Computed values

Crystal, Functional, Valence-band offset (BaS₃ minus PtS) [eV], Conduction-band offset (BaS₃ minus PtS) [eV]
tetragonal BaS₃(001)/tetragonal PtS(101) heterostructure, r2SCAN+rVV10 with HSE06 band edges, -0.557, 0.328